Simulation summary

rev-vdW-DF2 run on Pt in place of one Si atom in the top plane of the Ru/Si-terminated CsCl-type RuSi(110) surface (remark: this method missed its lab check on pure metals) finished: energy to replace one silicon atom with platinum using the elemental solids as reservoirs = 1.47 eV, E_seg (vs. equivalent site 4.2 Å deep, negative when this site is preferred) = -1.04 eV
rev-vdW-DF2 run on Cu-substituted Nb(110) (one host atom replaced in the top layer) (remark: this method missed its lab check on pure metals) finished: energy to replace one niobium atom with copper using the elemental solids as reservoirs = 0.02 eV, E_seg (vs. equivalent site 4.6 Å deep, negative when this site is preferred) = -0.36 eV
RPBE on rescaled rev-vdW-DF2 geometries run on Ge_Ru in Ru(10-11) (site depth 2.3 Å) (remark: the same calculation in rev-vdW-DF2 missed its lab check on pure metals) finished: energy to replace one ruthenium atom with germanium using the elemental solids as reservoirs = 0.43 eV, E_seg (vs. equivalent site 4.4 Å deep, negative when this site is preferred) = 0.18 eV
RPBE on rescaled rev-vdW-DF2 geometries run on O in place of one Co atom in the top plane of the ferromagnetic Co(0001) surface, O relaxes off the site (remark: the same calculation in rev-vdW-DF2 missed its lab check on pure metals; metastable, as the impurity lies lower away from the site) finished: formation energy of substitutional O from gaseous H2O, yielding H2 gas and ferromagnetic bulk Co = 1.45 eV, E_seg (vs. equivalent site 4.0 Å deep, negative when this site is preferred) = -1.93 eV
r2SCAN+rVV10 on rescaled rev-vdW-DF2 geometries run on Pt substituting for one Si atom at a depth of 4.9 Å in Ni/Si-terminated NiSi(111), axes b < a < c (remark: the same calculation in rev-vdW-DF2 missed its lab check on pure metals) finished: energy to replace one silicon atom with platinum using the elemental solids as reservoirs = 1.49 eV
BEEF-vdW on rescaled rev-vdW-DF2 geometries run on S in place of one Si atom 3.5 Å below the Ni-terminated δ-Ni2Si(100) surface, axes b < a < c (remark: the same calculation in rev-vdW-DF2 missed its lab check on pure metals; the clean slab may be magnetic) finished: energy to replace one silicon atom with sulfur, using gaseous H2S minus H2 as the source and solid silicon as the sink = 1.72 eV
RPBE on rescaled rev-vdW-DF2 geometries run on Zn in place of one Si atom in the top plane of the Si-terminated Mo3Si(110) surface (remark: the same calculation in rev-vdW-DF2 missed its lab check on pure metals) finished: energy to replace one silicon atom with zinc using the elemental solids as reservoirs = 1.08 eV, E_seg (vs. equivalent site 3.2 Å deep, negative when this site is preferred) = -0.08 eV
RPBE on rescaled rev-vdW-DF2 geometries run on Si-terminated C54-TiSi2(111) surface with one Si atom at 0.6 Å depth replaced by Ge, axes a < b < c (remark: the same calculation in rev-vdW-DF2 missed its lab check on pure metals; the clean surface is partly reconstructed) finished: energy to replace one silicon atom with germanium using the elemental solids as reservoirs = -0.06 eV, E_seg (vs. equivalent site 4.4 Å deep, negative when this site is preferred) = -0.41 eV